Calculated properties

binary-encounter-Bethe (BEB) theory on G0W0 levels//ωB97X-D3(BJ) predicts that gaseous ZrCpH3 (name: (cyclopentadienyl)trihydridozirconium) (remark: not checked against measurements) has a total ionization cross section at an incident electron energy of 10 eV of 0.0588 Å², a total ionization cross section at an incident electron energy of 12 eV of 1.57 Å², a total ionization cross section at an incident electron energy of 15 eV of 4.03 Å², a total ionization cross section at an incident electron energy of 20 eV of 8.17 Å², a total ionization cross section at an incident electron energy of 30 eV of 13.6 Å² and a total ionization cross section at an incident electron energy of 50 eV of 17.6 Å².
DFT-r2SCAN predicts that the B–La complex (B_Si–La_Hf) in hafnium orthosilicate [I4₁/amd, no. 141] (most stable geometry for each charge state) (remark: the pair may not be bound; not checked against measurements) has an E(-1/-2) - E_VBM of 1.11 eV, a pressure derivative of the (-1/-2) level position above the valence-band maximum of 8 meV/GPa and a d(EC − ET)/dp, -1/-2 level of 17 meV/GPa.
HSE06 on r²SCAN geometries predicts that AlAs (F-43m) with Se on 3.12% of the As sites (6.8×10²⁰ cm⁻³) (periodic array of neutral dopants, at the undoped r2SCAN lattice, no spin-orbit coupling) (remark: not checked against measurements) has an EF − E_CBM of the pure host at equal electron concentration with a homogeneous compensating background charge of 0.344 eV.
RPBE//rev-vdW-DF2 predicts that the reaction AlH2(dmap)* → AlH(dmap)* + H* on Al/Cu-terminated θ-CuAl2(101) (dmap: 1-dimethylamino-2-propoxide) (remark: the path may not begin at the reactant's pose) has an apparent activation energy relative to the gas-phase reactant of -0.28 eV.
DFT-r2SCAN predicts that the In–H complex (In_Ge–Hᵢ) in germanium (most stable geometry for each charge state) has an algebraically smallest eigenvalue of Pij, the elastic dipole tensor, in the 0 charge state (positive if the crystal expands) of 8.6 eV, an intermediate eigenvalue of the elastic dipole tensor in charge state 0 (positive for lattice expansion) of 9.2 eV and a largest principal value of the elastic dipole tensor in charge state 0 (positive for lattice expansion) of 10.3 eV.
BEEF-vdW on rev-vdW-DF2 geometries gives an ordered monolayer of the carboxylic acid C12H24O3 (R-COOH → RCOO* + H*, R = 11-hydroxyundecyl, H* on a surface anion) on bare anatase TiO2(101) (3.45 molecules per nm², 2 per cell) (remark: this kind of calculation missed its lab check; such changes were mostly too negative) a surface-dipole contribution to the work function change on coating (vacuum-level step, no band bending) of -2.06 eV.
r²SCAN molecular dynamics predicts that one impact of a neutral 25 eV Ar atom on single-silanol α-cristobalite SiO₂(101) (4.9 nm⁻²) dosed with 2.5 nm⁻² HCl (incident along the normal, aimed at a point 0.1 Å from the highest Si atom, on a line that passes 1.16 Å from H 0.5 Å above the top and 0.81 Å from O 0.1 Å below the top, slab at 0 K, depths below the host's highest atom, negative above it) (remark: the total energy wasn't well conserved; one trajectory, not a mean) has a projectile's kinetic energy 1.2 fs into the simulation of 25.01 eV, a projectile's kinetic energy 7.1 fs into the simulation of 24.97 eV, a projectile's kinetic energy 13 fs into the simulation of 24.73 eV, a projectile's kinetic energy 19 fs into the simulation of 23.25 eV, a projectile's kinetic energy 26.3 fs into the simulation of 15.52 eV and a projectile's kinetic energy 27.6 fs into the simulation of 13.91 eV.
HSE06 on r²SCAN geometries gives a Zn atom (bonded to 4 O; 3.68 Å from the defect) at an O vacancy (charge 0; the missing O was bonded to 2 In and 2 Zn; nearest metals Zn at 1.7 Å, In at 2.1 Å, In at 2.1 Å, Zn at 2.7 Å and Zn at 3.3 Å) in amorphous indium-zinc oxide (1:2 In:Zn) (remark: such values missed their lab check; a learned potential made the glass; it may ionize in a larger cell) a C_Q(⁶⁷Zn) of 16.2 MHz.
r²SCAN+rVV10//rev-vdW-DF2 predicts that the reaction Ti(N(CH3)2)2(NH3)(Cp)* → Ti(N(CH3)2)(NH3)(Cp)* + N(CH3)2* on N/Ti-terminated TiN(100) (remark: this method puts whole depositions too far uphill) has a ΔE_rxn (species adsorbed separately) of -0.36 eV.
DFT-r2SCAN predicts that silicon carbide [P6₃mc, no. 186] (WZ, (0001)[2-1-10] shear loading, other σij = 0) (remark: this method missed its lab check) has an ideal shear strength τ_max (first peak of true stress vs. strain) of 35.7 GPa and a normalized ideal shear strength τ_max/G of 0.215.
rev-vdW-DF2//r²SCAN+rVV10 predicts that the ligand transfer F* + BCl3 → Cl* + BFCl2, which hands Cl to a top Ga atom (originally bonded to 3 F and 2 O) on fluorinated β-Ga₂O₃(010) with 11.6 F/nm² (in-plane supercell area: 1.37 nm2) (remark: r2SCAN+rVV10 missed its lab check on barriers; no saddle was found; the ligand ends on another atom; the surface is metastable, as it has a lower form) has a ΔE‡ relative to the adsorbed state of 0.37 eV.
HSE06 at r²SCAN's lattice gives the vacancy–H complex (V_Ge–Hᵢ) in alpha-quartz germania [P3₁21, no. 152] (charge 0, C1 symmetry, local vibrational mode: the highest of 4, mainly a stretch of O-H) a ν_harm of 3733 1/cm.
HSE06 + one-dimensional multiphonon theory predicts that a substitutional Ge impurity at the Hf site (Ge_Hf) in ordered Hf₀.₅Zr₀.₅O₂ [Pc, no. 7] (μ_tot(q = 0) = 0 μB, μ_tot(q = -1) = 1 μB) (remark: one charge is never the lowest (negative U); one vibration describes it poorly; from an extrapolated curve; such values missed their lab check badly, and real capture can be far faster) has an electron-capture cross section of the 0 charge state at room temperature, direct multiphonon process of 8.5e-16 cm², an electron-capture cross section of the 0 charge state at 150 K, direct multiphonon process of 9.9e-16 cm², an electron-capture cross section of the 0 charge state at 450 K, direct multiphonon process of 7.7e-16 cm², a nonradiative electron capture coefficient at room temperature, direct multiphonon emission, for a center initially in charge state 0 of 7.4e-09 cm³/s and a thermal activation energy of σn near 300 K, electron capture at q = 0 of 0.00 eV.
DFT-HSE06 gives near-interface V_Ga, fully strained (pseudomorphic) Al₀.₅Ga₀.₅N on GaN(0001) (1.6 Å into Al₀.₅Ga₀.₅N off interface 1, where GaN presents its Ga face (0001) to Al₀.₅Ga₀.₅N, 4×N coordination) (remark: one site in one model; this method missed its lab check) an A_iso(14N) of the atom with the highest spin population, q = -1 of 17.0 MHz.
r²SCAN with semicore states gives an O atom (bonded to 4 Zn at 1.91 to 2.05 Å) in amorphous Ga-Zn oxide (Ga:Zn = 1:2) (defect-free, quenched sample 3) (remark: such values missed their lab check; a learned potential made the glass) an oxygen-17 quadrupolar coupling C_Q of -1.67 MHz.
B3LYP-D4/C-PCM predicts that the fourth transition state (TS4) of water attack on the Si-O bond of the SiO₂ model cluster SiF₃-OSi(OH)₃ in aqueous solution (6 further explicit waters, in pure water, associative path; at this point: Si-O breaks) (remark: the vibrations don't confirm a saddle) has a d(Si–O) for the bond to the leaving group of 2.548 Å and a magnitude of the imaginary wavenumber of 29 1/cm.
optB88-vdW//rev-vdW-DF2 predicts that SiH₂Cl on Si-terminated CoSi₂(111) pre-covered with 3.4 EtCp nm⁻² (periodic surface cell of 1.49 square nanometres) (remark: the same calculation in rev-vdW-DF2 missed its lab check on clean surfaces; the layer has a lower arrangement that the search missed) has an E_form (ref. SiH₄(g), HCl(g), H₂(g)) of -1.04 eV.
CCSD(T)//ωB97X-D3(BJ) predicts that the gas-phase dissociative ionization e⁻ + Ru(MeCp)H → RuH⁺ + MeCp + 2 e⁻ (remark: not checked against measurements; a large triples correction; a ground state's spin is unsure) has a thermochemical threshold Eth(0 K) of 12.26 eV.
ωB97M-V/C-PCM//B3LYP-D4 predicts that the aqueous reaction Si(CH3)2(OSiH3)(C(CH3)3) + H3PO4 → Si(CH3)2(C(CH3)3)(OP(O)(OH)2) + SiH3(OH) (undissociated solutes at 1 mol L⁻¹ in pure water, no explicit solvent molecules) (remark: checked against only a few measurements) has a free energy of reaction ΔGr (T = 25 °C) of 4.2 kJ mol⁻¹.
r²SCAN+rVV10//rev-vdW-DF2 gives the surface reaction H₂O₂(ads) → 2 OH(ads) on Rh(111) with PF₃ preadsorbed at a coverage of 3.0 nm⁻² (periodic surface cell of 1.01 square nanometres) (remark: the same calculation in rev-vdW-DF2 missed its lab check on clean surfaces' barriers; the slab's lower magnetic state isn't used; the clean surface's value is doubtful) a coverage-induced shift of the transition-state energy from its clean-surface value, both relative to the gas phase of 0.00 eV.
PBEsol on r²SCAN+rVV10 geometries gives (001)-oriented polar orthorhombic ZrO₂ (space group Pca2_1) between short-circuited titanium-terminated TiN(111) electrodes (8 cation planes thick, rock-salt TiN strained to fit the film, abrupt single-domain model, polarization counted from cubic fluorite, with 1/2 F added for each outermost cation at its top interface, polarized toward the top interface) (remark: not checked against measurements) an electric field across the film thickness (negative when opposing the polarisation) of -0.1 MV/cm.
rev-vdW-DF2 gives the band of the skeletal bend at C bonded to three C, Pt and Ru (mixed with the rock of CH2 bonded to C and Ru; Pt-C stretch of CH3 bonded to Pt; the 2nd highest in wavenumber of 4 such; one mode per cell) at the reacting site after the step Pt(MeCp)Me3 → C9H15Pt* + H* (Pt(MeCp)Me3 dissociates at a C-H bond of the ring's methyl) on Ru(0001)-(2×2)-O (hcp hollow, 1/4 ML) (slab model with a cell area of 1.0 nm²) (remark: not checked against measurements; the product may have lower forms) an IR intensity per cell from the dynamic dipole normal to the surface of 26 km/mol.
DFT-r2SCAN gives an additional C atom in a-Ru₇₀Ta₃₀ (in one cell, at the highest saddle of the easiest endless path, with nearby atoms Ru 1.92, Ru 2.03, Ta 2.07, Ta 2.17 Å away, without zero-point energy) (remark: not checked against measurements; for H in metallic glasses such barriers are mostly above the measured ones; a learned potential made the glass) an EP per atom, from diamond of 1.20 eV and a diffusion energy barrier of 1.47 eV.
rev-vdW-DF2 gives an ordered monolayer of the amine C6H7N (R-NH2 → RNH2*, R = phenyl) on bare RuO₂(110) surface (molecules packed at 5.1 per nm², 2 to a cell) (remark: this kind of calculation missed its lab check; r2SCAN+rVV10's magnetism here may be an artefact; such tilts were far too large; without spin, though the layer may be magnetic) an avg. tail tilt vs. surface normal of 20.5 deg.
DFT-HSE06 predicts that interstitial H in CaF2 [Fm-3m] (net spin 0 μB at charge +1 and 1 μB at charge 0) (remark: one charge is never the lowest (negative U); such values missed their lab check) has a Franck–Condon shift dFC in charge state +1, from the geometry of charge state 0 of 6.05 eV.
transition-state theory on RPBE predicts that a single B atom adsorbed on Au(100) (remark: the same calculation in r2SCAN+rVV10 missed its lab check on barriers; the saddle lies beneath the surface; the prefactor is assumed, and may be tenfold off) has a hop frequency per pathway in the easiest direction at 25 °C of 81 s⁻¹, a hop frequency per pathway in the easiest direction at 100 °C of 16000 s⁻¹, a hop frequency per pathway in the easiest direction at 250 °C of 6.8e+06 s⁻¹ and a hop frequency per pathway in the easiest direction at 400 °C of 2.1e+08 s⁻¹.
r²SCAN molecular dynamics gives the B recoil in boron nitride (hexagonal BN structure, atom with 3 N neighbours, 192 atoms at 0 K, lattice from r2SCAN+rVV10, recoil direction [1 -0.49 -0.51 -0.02] (31° from a bond), passing 0.1 Å from the B atom 2.5 Å along the path) a greatest distance of the primary recoil atom from its original site for an initial kinetic energy of 42.8 eV of 2.03 Å, a greatest distance of the primary recoil atom from its original site for an initial kinetic energy of 51.4 eV of 2.04 Å, a greatest distance of the primary recoil atom from its original site for an initial kinetic energy of 61.6 eV of 2.11 Å, a greatest distance of the primary recoil atom from its original site for an initial kinetic energy of 67.5 eV of 2.15 Å and a greatest distance of the primary recoil atom from its original site for an initial kinetic energy of 74 eV of 2.20 Å.
rev-vdW-DF2 predicts that volume diffusion of sulfur in copper (remark: the same calculation in r2SCAN missed its lab check) has an activation energy of diffusion, Ea, with any defect formation energy included of 1.43 eV.
DD-PBE0 + transition-state theory with r²SCAN prefactors predicts that interstitial H in non-crystalline In-Ga oxide of metal ratio In:Ga = 2:1 (site average) (remark: a learned potential made the glass; not checked against measurements; in r2SCAN it would probably ionise first at some sites; leaves out hops that are too fast for the theory, which lowers the mean) has a log10(rate/s⁻¹) at T = 400 °C, metal-bound H hopping to another metal by the lowest-barrier path, charge -1 of 7.2.
optB88-vdW on rev-vdW-DF2 geometries gives an ordered monolayer of the carboxylic acid C9H18O2 (R-COOH → RCOO* + ½ H2, R = octyl) on pristine Pt(111) (molecules packed at 5 per nm², 1 to a cell) (remark: not checked against measurements) an energy of reaction per attached molecule starting from the unfunctionalised substrate and the gas (negative if downhill) of -1.17 eV.
DFT-r2SCAN gives hafnium diboride [P6/mmm, no. 191] (AlB₂ structure, under uniaxial tensile stress along [0001]) a volume strain εV in tension at ε = 30% of 22.4 %, a volume strain εV in tension at ε = 32.5% of 24.4 %, a volume strain εV in tension at ε = 35% of 26.5 %, a volume strain εV in tension at ε = 37.5% of 28.5 % and a volume strain εV in tension at ε = 40% of 30.5 %.
r²SCAN+rVV10 gives a one-layer CuGaP₂Se₆ sheet adopting the CuInP₂S₆ structure (uniform polarization reversal at fixed lattice, starting with the dipole pointing up, s is the path length over all atoms) (remark: not checked against measurements) a z of the mobile cation relative to the layer's middle at s = 0.26 Å of 1.00 Å, a z of the mobile cation relative to the layer's middle at s = 0.52 Å of 0.75 Å, a z of the mobile cation relative to the layer's middle at s = 0.77 Å of 0.50 Å, a z of the mobile cation relative to the layer's middle at s = 1.02 Å of 0.27 Å and a z of the mobile cation relative to the layer's middle at s = 1.29 Å of 0.00 Å.